Computed values

* a free-standing (100) film of 8 cation layers cut from anatase (I41/amd) TiO2, 2×1 cell, with 2 × (3 O replaced by 2 N) on each face per 72 Å² cell: r²SCAN on r²SCAN+rVV10 geometries (remark: not checked against measurements) surface energy (mean of both faces, relative to the crystal and free NH3 and H2O at 0 K) 2.94 J/m2, ΔE per 3 O → 2 N substitution (vs. bare film, NH<sub>3</sub> in, H<sub>2</sub>O out, negative if favorable) 4.847 eV, magnitude of the vacuum-level offset between the two faces 0.00 eV